Computed values

diamond cubic Si, complex of an Al substitutional and the Fe interstitial, charge +1, spin 2, about Cs symmetry, nucleus: Fe with 1 Al at 2.45 Å and 9 Si at 2.47 to 2.90 Å, part of the defect and with the most spin by DD-PBE0 on HSE06 geometries (remark: transition-metal guests' couplings missed their lab check; the orbital term is left out, and may be large) -> isotropic ⁵⁷Fe hyperfine coupling constant A_iso -10.9 MHz, b(⁵⁷Fe) in A∥ = a + 2b -1.81 MHz
beta-Si₃N₄, Fe incorporated on the Si sublattice, charge -2, spin 2, about Cs symmetry, nucleus: Fe with 4 N at 1.95 to 1.97 Å, part of the defect and with the most spin by PBEsol on HSE06 geometries (remark: transition-metal guests' couplings missed their lab check; the orbital term is left out, and may be large) -> isotropic ⁵⁷Fe hyperfine coupling constant A_iso -11.9 MHz, b(⁵⁷Fe) in A∥ = a + 2b -4.74 MHz